Simulation summary

## MoO3(100) (molybdite structure)–Pt3Sn(111) interface
r²SCAN+rVV10 results
spacing: 2.15 Å

## Al(001) on AlN(11−20) (wurtzite structure)
r²SCAN+rVV10 results
spacing: 2.02 Å

## Zr-ended SrZrO3(101) (orthorhombic perovskite structure)–Au(001) interface
r²SCAN+rVV10 results
spacing: 2.29 Å

## ZrSiO4(100) (zircon structure)–Ir(001) interface
r²SCAN+rVV10 results
spacing: 1.92 Å

## Mo2C(101) (ζ-Fe2N structure)–CuZn(110) interface
r²SCAN+rVV10 results
spacing: 1.87 Å

## Pb(111) on IrO2(110) (rutile structure)
r²SCAN+rVV10 results
spacing: 1.63 Å

## MgSiN2(100) (β-NaFeO2 structure)–Cu(111) interface
r²SCAN+rVV10 results
spacing: 1.92 Å

## Cd(0001) on YAlO3(100) (orthorhombic perovskite structure)
r²SCAN+rVV10 results
spacing: 2.57 Å

## NaF(001) (rock salt structure)–TiAl(101) interface
r²SCAN+rVV10 results
spacing: 2.22 Å

## ZrO2(001) (baddeleyite structure)–Ir(111) interface
r²SCAN+rVV10 results
spacing: 1.96 Å

## PbWO4(101) (scheelite structure)–Ni(111) interface
r²SCAN+rVV10 results
spacing: 2.05 Å

## Pb-ended PbTiO3(100) (tetragonal perovskite structure)–Ni(111) interface
r²SCAN+rVV10 results
spacing: 2.23 Å

## Ir(111) on Li3PO4(110) (lithiophosphate structure)
r²SCAN+rVV10 results
spacing: 2.31 Å

## Bi2O3(−101) (bismite structure)–Ir(111) interface
r²SCAN+rVV10 results
spacing: 2.03 Å

## YF3(010) (β-YF3 structure)–La(001) interface
r²SCAN+rVV10 results
spacing: 1.95 Å

## Li(110) on PtSi(011) (MnP structure)
r²SCAN+rVV10 results
spacing: 1.37 Å